Formula; Space group; Theory; Result; experiment
Fe3 Ir1 La1 Sb12; R-3; r2SCAN meta-GGA; "crystal density 8.40 g/cm^3; energy above the lowest-energy combination of other phases 35 meV/atom; atomisation energy per atom 3.51 eV atom⁻¹"; -
MoO3; P-62m; r2SCAN+rVV10; "crystal density 3.94 g/cm^3; energy above the lowest-energy combination of other phases 41 meV/atom; atomisation energy per atom 5.69 eV atom⁻¹"; "MoO3 (molybdite, Pnma): density 4.71 g/cm³ (299 K, X-ray density); MoO3 (rhombic, Pnma): cohesive energy 5.5367 eV per atom (0 K)"
Co1 Cu1 Ti2; Fm-3m; r2SCAN meta-GGA; "crystal density 6.52 g/cm^3; energy above the lowest-energy combination of other phases 59 meV/atom; atomisation energy per atom 4.70 eV atom⁻¹; DOS at EF 0.43 per eV per atom"; -
Au1 Ga1 I4; I-4; r2SCAN meta-GGA; "crystal density 5.37 g/cm^3; atomisation energy per atom 2.27 eV atom⁻¹"; -